Calculated properties

Compound & Symmetry & System & Theory & Result & experimental value \\
\hline
ThInTe & P4/nmm & cell parameters taken from ThBiTe & GGA-PBEsol & C33 75.92 GPa; C44 31.04 GPa; ν (Hill average) 0.268; polycrystalline longitudinal elastic wave velocity vl 3.318 km/s; transverse elastic wave velocity in the polycrystal 1.868 km/s; θD from elastic constants 198.8 K & - \\
BaPbZr2O6 & P4/mmm & - & GGA-PBE & C33 293.9 GPa; C44 69.99 GPa; ν (Hill average) 0.271; polycrystalline longitudinal elastic wave velocity vl 6.160 km/s; transverse elastic wave velocity in the polycrystal 3.452 km/s; θD from elastic constants 464.9 K & - \\
ordered CdS0.6Se0.4 & I-4m2 & - & r²SCAN & C33 67.76 GPa; C44 24.05 GPa; ν (Hill average) 0.369; polycrystalline longitudinal elastic wave velocity vl 3.933 km/s; transverse elastic wave velocity in the polycrystal 1.790 km/s; θD from elastic constants 200.9 K & - \\
ordered Sc0.5In0.5N & P3m1 & - & optB88-vdW & C33 164.9 GPa; C44 45.50 GPa & - \\
V4C3Si & P6_3/mmc & - & r²SCAN & C33 416.6 GPa; C44 194.1 GPa; ν (Hill average) 0.242; polycrystalline longitudinal elastic wave velocity vl 9.182 km/s; transverse elastic wave velocity in the polycrystal 5.359 km/s; θD from elastic constants 819.5 K & - \\
Sr2HfNbO6 & P4/mmm & - & GGA-PBEsol & C33 361.7 GPa; C44 66.44 GPa & - \\
2H-ZnSe & - & - & GGA-PBEsol & C33 123.1 GPa; C44 23.27 GPa & - \\
Cd3SeTe2 & I-4m2 & - & GGA-PBE & C33 50.91 GPa; C44 17.08 GPa; ν (Hill average) 0.354; polycrystalline longitudinal elastic wave velocity vl 3.237 km/s; transverse elastic wave velocity in the polycrystal 1.538 km/s; θD from elastic constants 158.8 K & - \\
Y2O2Se & I4/mmm & - & GGA-PBEsol & C33 155.5 GPa; C44 8.01 GPa; ν (Hill average) 0.344 & - \\
delafossite CuGaO2 & R-3m & - & r²SCAN & C33 516.4 GPa; C44 32.65 GPa; ν (Hill average) 0.331; polycrystalline longitudinal elastic wave velocity vl 6.468 km/s; transverse elastic wave velocity in the polycrystal 3.250 km/s; θD from elastic constants 489.6 K & - \\
TaWSSe3 & P3m1 & - & PBE+D3(BJ) & C33 70.19 GPa; C44 15.62 GPa; ν (Hill average) 0.241 & - \\
HfSi5C6 & P3m1 & - & GFN1-xTB (tight binding) & C33 358.6 GPa; C44 4.28 GPa; ν (Hill average) 0.386 & - \\
Sb2SeTe2 & R3m & - & DFT-LDA & C33 68.35 GPa; C44 45.98 GPa; ν (Hill average) 0.255 & - \\
hexagonal diamond Si & P63/mmc & - & DFT-LDA & C33 222.7 GPa; C44 50.62 GPa & - \\
wurtzite AlAs & P63mc & - & r2SCAN+D3(BJ)-ATM+SOC & C33 164.0 GPa; C44 35.69 GPa & - \\
ilmenite-type MgGeO3 & - & - & GGA-PBE & C33 275.7 GPa; C44 76.01 GPa; ν (Hill average) 0.263; polycrystalline longitudinal elastic wave velocity vl 7.753 km/s; transverse elastic wave velocity in the polycrystal 4.397 km/s; θD from elastic constants 673.5 K & longitudinal speed of sound 7.97 km/s (ilmenite structure, polycrystal), transverse speed of sound 4.21 km/s (ilmenite structure, polycrystal) \\